Calculated properties

| Crystal | Case | Theory | Equilibrium length of the product's new Si-Br bond [Å] |
|---|---|---|---|
| Si(110) with a monolayer of H (one on each outermost Si atom) | etch step (*Si)(*SiH)2Si• + HBr(g) → (*Si)(*SiH)2SiBr + H(g) (the dangling bond taking Br from HBr), in-plane cell area of 1.25 nm² | r²SCAN+rVV10 | 2.26 |